Calculated properties

| Crystal | Case | Theory | ⁷⁵As NQCC [MHz] | net unpaired spin inside the atomic Voronoi polyhedron [electrons] |
|---|---|---|---|---|
| zinc blende gallium monoarsenide | titanium-for-gallium substitution, charge -1, spin 1, about Td symmetry, nucleus: As with 3 Ga at 2.42 to 2.43 Å and 1 Ti at 2.54 Å, 2.54 Å from the atom with the most spin, mean of 4 alike | DD-PBE0 on HSE06 geometries | -114 | 0.020 |